Formula; Space group; Case; Method; Remark; d_Ni–In (2 nearest In) [angstrom]; Radial force constant k_r between Ni and each of its 2 nearest In neighbours [eV/Å²]; d(Ni–In) for the 3rd nearest In atom [angstrom]; Spring constant for stretching between nickel and the 3rd closest indium atom [eV/Å²]; Ni–P distance (4th nearest P atom) [angstrom]; Ni–P stretching force constant for the 4th nearest P atom [eV/Å²]
zinc-blende InP; F-43m; interstitial Ni, charge +1, 1 unpaired electron; HSE06 hybrid DFT; "its small supercell probably lowers the symmetry; from a small supercell, whose images affect the defect strongly"; 2.71; 2.5; 2.84; 1.5; 3.32; -0.2